Our DFT code (PBEsol) run on GaN: GaN with 2 Mg added, and 2 Ga and 1 N removed, in charge state −1, structure 351e4f finished: energy change from the start = -0.59 eV
VASP (PBEsol with hybrid band edges) run on ZnSe (dopant: Li, doping density: 10^17.7/cm³, growth: 1000 °C at anion share 0.95) finished: log₁₀ of the free-hole density nh in cm⁻³ = 17.06, compensating charge density (log10 of the value in cm⁻³) = 17.23, dopant supersaturation = -0.703 eV
r2SCAN+rVV10 run on RuSb2Te in P-1, (100) surface (remark: may be polar) finished: surface energy γ = 1.15 J/m2
r2SCAN+rVV10 run on orthorhombic Cd₂K₃F₇ in Cmc2₁ finished: net magnetization = 0.00 μ_B/atom